DFT results

Calculations on orthorhombic SiS2 (Fdd2, orthorhombic) with PBE yield a theoretical energy gap of 2.8 eV.

With r2SCAN, we obtain for rhombohedral WMoO6 (tungsten molybdenum oxide) (R3, rhombohedral) a density of 5.79 g/cc, a formation energy with respect to competing phases of 19 meV/atom and an atomization energy per atom of 6.00 eV/atom.

With HSE06+D3, we obtain for hexagonal ZrOSe (P-6m2, hexagonal) a ΔHf of -2.4 eV/atom.

In the lab, ThTe3 (P21/m) shows a density of 7.44 g/cm³ (monoclinic, X-ray). Calculations on monoclinic ThTe3 (thorium telluride) (P21/m, monoclinic) with r2SCAN+rVV10 yield a density of 7.15 g/cc, a formation energy with respect to competing phases of -24 meV/atom and an atomization energy per atom of 4.61 eV/atom.